DFT results

* ordered In₀.₂₅Ga₀.₅Al₀.₂₅As (Pmm2, orthorhombic), constrained to the InGa₂AlP₄ lattice: GW (G0W0 from PBEsol) computed Eg 1.56 eV